| formula | space group | method | remark | energy relative to the trigonal prismatic (2H) structure [meV/atom] |
|---|---|---|---|---|
| tantalum diselenide | R-3m, rhombohedral | rev-vdW-DF2 | doubtful: it includes the strain energy of another functional's geometry | 20.21 |